LAK on r²SCAN geometries run on low-density a-InGaZnO4 (ρ = 4.75 g/cm³), In atom (neighbours O at 2.09, 2.09, 2.14, 2.15 and 2.20 Å; nearest metal Ga at 2.79 Å; 4.57 Å from the defect) at an O vacancy (charge +1; the missing O was bonded to 1 In and 2 Ga; nearest metals Ga at 1.9 Å, In at 2.2 Å, Ga at 2.6 Å, Zn at 3.2 Å and Zn at 3.3 Å) (remark: not checked against measurements; a learned potential made the glass; the isotropic part lacks core polarization; this form is never the stable one in HSE06) finished: isotropic ¹¹⁵In hyperfine coupling = 128 MHz, principal ¹¹⁵In hyperfine value (smallest in size) = 124 MHz, principal ¹¹⁵In hyperfine value (middle in size) = 124 MHz, principal ¹¹⁵In hyperfine value (largest in size) = 135 MHz